According to TASK, the cubic lithium magnesium nitride(110) surface (space group F-43m, no. 216) (3.5 Å thick film) has an EA of 0.74 eV.
According to HSE06, the rhombohedral Cs4RbCuSb2(11-20) surface (space group R-3m, no. 166) (12.7 Å thick film) has an EA of 1.51 eV.
At the PBEsol level, the (100) surface of MgCd2Zn2S5 (space group Imm2) (7.9 Å film) shows an EA of 3.98 eV.
According to r²SCAN, the (010) surface of MgHgZnTe3 (space group Cm) (4.5 Å film) has an EA of 3.29 eV.
At the HSEsol level, a sheet of Zr2SSe3 (space group Pmn21) (2 layers) (remark: doubtful) shows an EA of 5.12 eV.
According to PBEsol, the monoclinic Pb3SSeTe(100) surface (space group C2/m, no. 12) (19.5 Å thick film) has an EA of 4.14 eV.
According to PBEsol, the orthorhombic Ba2Se3(010) surface (space group Cmc2_1, no. 36) (13.2 Å thick film) has an EA of 2.90 eV.
According to HISS, a (100)-cut slab of CaAl2Se4 (thickness: approx. 7 Å, indexing: ordered cell) has an EA of 2.84 eV.
At the HSE06 level, the orthorhombic CdHg4SSe4(010) surface (space group Imm2, no. 44) (8.6 Å thick film) shows an EA of 4.53 eV.
At the HSEsol level, the tetragonal CsPb2F5(100) surface (space group I4/mmm, no. 139) (9.4 Å thick film) (remark: doubtful: the cells may differ in a second way, such as a distortion that only some of them made, so their differences needn't come from the stated change) shows an EA of 1.02 eV.
At the PBEsol level, the trigonal RbCdIrCl6(11-20) surface (space group P312, no. 149) (9.8 Å thick film) shows an EA of 5.27 eV.
According to rSCAN, the chalcopyrite copper gallium diselenide(110) surface (4.0 Å thick film) has an EA of 3.68 eV. In experiments on CuGaSe2 (I-42d), the electron affinity is 4 eV.